Computed values

At the PBEsol level, neutral antisite cobalt on the nickel sublattice (CoNi) (site 5 of 5) in Ni5Co3 in Pmm2, #25 (supercell of 32 atoms) shows a density of states within about 0.4 eV of the Fermi level of 1.187 states/eV per atom, a spin polarisation near the Fermi level of -64.24 %, a net spin moment of the cell of 33.49 μB and a largest spin moment on one atom of 1.705 μB.

At the HSE06 level, the neutral indium vacancy (VIn) (next to 3 N) in In4N2PAs in P3m1, #156 (supercell of 32 atoms) shows a density of states within about 0.4 eV of the Fermi level of 0.265 states/eV per atom.

At the LDA level, Ni6RuIrGe2Si6 in R3, #146 shows a density of states within about 0.4 eV of the Fermi level of 0.343 states/eV per atom.

At the HSE06 level, indium on the aluminum site (InAl) (site 1 of 2) in Al3Ir in Pnma, #62 (substituted fraction x = 1/24) shows a density of states within about 0.4 eV of the Fermi level of 0.200 states/eV per atom.

At the optB88-vdW level, gallium on the zinc site (GaZn) (next to 6 La and 3 Mg) in ZnLaMg in P31m, #157 (substituted fraction x = 1/9) shows a density of states within about 0.4 eV of the Fermi level of 0.847 states/eV per atom.

At the optB88-vdW level, zirconium on the strontium site (ZrSr) (14-fold site) in Sr5As3 in P6_3/mcm, #193 (substituted fraction x = 1/30) shows a density of states within about 0.4 eV of the Fermi level of 0.353 states/eV per atom.

At the HSE06 level, W2Ir2PO9 in P1, #1 (close dopant pair) shows a density of states within about 0.4 eV of the Fermi level of 0.153 states/eV per atom.

According to r²SCAN, indium on the zinc site (InZn) in ZnAu7 in Fm-3m, #225 (substituted fraction x = 1/4) has a density of states within about 0.4 eV of the Fermi level of 0.301 states/eV per atom.

At the PBEsol level, Sc substituting for V in Mg2VO4 in Fd-3m (1 in 4) shows a density of states within about 0.4 eV of the Fermi level of 0.281 states/eV per atom, a spin polarisation near the Fermi level of 85.80 %, a net spin moment of the cell of 2 μB and a largest spin moment on one atom of 0.686 μB.

At the r²SCAN+rVV10 level, platinum on the iron site (PtFe) in D019 GaFe3 (dopant: Pt, 16.7%) shows a density of states within about 0.4 eV of the Fermi level of 0.553 states/eV per atom, a spin polarisation near the Fermi level of -40.15 %, a net spin moment of the cell of 13.12 μB and a largest spin moment on one atom of 2.799 μB.

According to PBEsol, GaZn3La4 in R-3m, #166 has a density of states within about 0.4 eV of the Fermi level of 0.912 states/eV per atom.

According to r²SCAN, tin on the arsenic site (SnAs) in NiPt5As in Pmmm, #47 (substituted fraction x = 1/4) (remark: doubtful: the cells may be in different spin or electronic states, so their differences needn't come from the stated change) has a density of states within about 0.4 eV of the Fermi level of 0.675 states/eV per atom and a largest spin moment on one atom of 1.341 μB.